Calculated properties

## a free-standing (100) film of 8 cation layers cut from rutile (P42/mnm) TiO2, bare
LDA on r2SCAN+rVV10 geometries results
remark: not checked against measurements
surface energy (mean of both faces): 1.08 J/m2
abs(E_vac(top face) − E_vac(bottom face)): 0.01 eV

## an isolated pair of neutral Pd and Ba atoms, lowest electronic state found, head-on collision, by centre-of-mass energy
scalar-relativistic LDA results
remark: not checked against measurements
r_min at 1 eV: 1.830 angstrom
r_min at 3 eV: 1.768 angstrom
r_min at 10 eV: 1.634 angstrom
r_min at 30 eV: 1.447 angstrom
r_min at 100 eV: 1.203 angstrom
r_min at 300 eV: 0.975 angstrom

## isolated neutral Ne–Se atom pair, lowest electronic state found, classical scattering by the repulsive part of the potential, Se striking Ne at rest, by laboratory energy
scalar-relativistic r2SCAN results
remark: not checked against measurements
Sn at 491 eV: 438 eV Å²
Sn at 1474 eV: 798 eV Å²
Sn at 4913 eV: 1290 eV Å²
Sn at 14740 eV: 1740 eV Å²

## SiH2F(a) → SiH2(a) + F(a) on the Si-terminated (10-12) face of TaSi2
r2SCAN+rVV10//rev-vdW-DF2 results
remark: not checked against measurements
reaction energy with each species adsorbed separately: -0.04 eV

## one Sn atom filling a monovacancy 3.8 Å beneath the Ir(100) surface
rev-vdW-DF2 results
remark: this method missed its lab check on pure metals; the real surface reconstructs, unlike this one
E_sub (Sn replacing Ir, solid α-Sn and solid Ir references): 0.70 eV

## germanium-I, Zn on a lattice site (Zn_Ge), charge -2, no free-carrier scattering, 1e20 defects/cm³
r2SCAN + T-matrix and Boltzmann transport results
remark: this method missed its lab check on dopants that give free carriers
⟨τph-def⁻¹⟩ at 0.5 THz: 0.023 ns⁻¹
⟨τph-def⁻¹⟩ at 1 THz: 0.41 ns⁻¹
⟨τph-def⁻¹⟩ at 1.5 THz: 3.0 ns⁻¹
⟨τph-def⁻¹⟩ at 2 THz: 34 ns⁻¹
⟨τph-def⁻¹⟩ at 3 THz: 31 ns⁻¹
⟨τph-def⁻¹⟩ at 4 THz: 6.0 ns⁻¹

## tetragonal (P42/nmc) Hf0.5Zr0.5O2 with Sr on 3.12% of the cation sites and compensating vacancies on 1.56% of the O sites, stress-free, one quasi-random Zr16Hf15SrO63 cell
DFT (LDA) results
remark: not checked against measurements
mean high-frequency relative permittivity: 5.35

## wurtzite zinc(II) oxide (space group P63mc), N hopping between interstitial positions, path: the lowest for long-range travel, charge +1
DFT (r2SCAN) results
remark: a rival form or path lies close; the supercell may bias an open shell's anisotropy; not checked against measurements
lowest principal value of the migration dipole tensor, P_saddle − ⟨P_ground⟩ with the ground state averaged over its orientations (positive when it dilates the lattice): -5.4 eV
ΔP2 (ΔP1 ≤ ΔP2 ≤ ΔP3), principal values of the saddle-point elastic dipole minus the orientation-averaged ground-state dipole, positive = expansive: -3.0 eV
largest principal value of the saddle-point elastic dipole tensor relative to the orientationally averaged ground-state dipole tensor (positive for lattice expansion): -1.7 eV

## pristine Co(0001), ordered monolayer of the sulfonic acid C18H38O3S (R-SO3H → RSO3* + ½ H2, R = octadecyl), 3.81 molecules per nm², 1 per cell
rev-vdW-DF2 results
remark: not checked against measurements; uncertain by about 0.2 μB
FM slab spin moment difference, coated minus uncoated: 0.1 μB per molecule

## amorphous In-Ga oxide (In:Ga = 1:1), Ga atom (bonded to 4 O at 1.81 to 1.88 Å), defect-free, quenched sample 2
LAK on r2SCAN geometries results
remark: such values missed their lab check; a learned potential made the glass
⁷¹Ga quadrupole coupling constant (C_Q): 14.9 MHz

## Al3Ni (space group Pnma), Ni vacancy defect (v_Ni)
DFT-PBEsol results
remark: the same calculation in r2SCAN missed its lab check on diffusion in compounds
Em along b: 2.28 eV
activation energy for diffusion along b (formation + migration), stoichiometric crystal at 300 °C: 3.34 eV

## amorphous phase of InGaZnO4, reaction Zn-O + H2O → Zn-OH + H-O of one molecule with one Zn-O bond, at one 2.05 Å bond picked for a low transition state, with the attacked Zn bonded to 4 O, and the leaving O to 2 Ga and 2 Zn at angles of 99°, 113° and 126° to the bond
r2SCAN on r2SCAN+rVV10 geometries results
remark: barely checked against measurements; a learned potential made the glass; other bonds change too; probably about 0.2 eV too low, to judge by coupled cluster on molecules; the search is unsure in glasses with a metal
ETS (vs. free gas + empty glass): 0.25 eV
transition-state energy above the molecule's lowest state beside the bond: 1.18 eV